Task: estimate the transition-state theory on RPBE with PBEsol's prefactor result for a lone Ru adatom on stepped Hf(0001) at the B step (triangular microfacet) (remark: the same calculation in r2SCAN+rVV10 missed its lab check on barriers; the adatom is metastable, as it's lower once it enters or rearranges the surface; the program warned about an electronic state).
Answer: hopping rate per path for step descent at 25 °C 5.1e-18 s⁻¹, hopping rate per path for step descent at 100 °C 4.7e-12 s⁻¹, hopping rate per path for step descent at 250 °C 2.9e-05 s⁻¹ and hopping rate per path for step descent at 400 °C 0.17 s⁻¹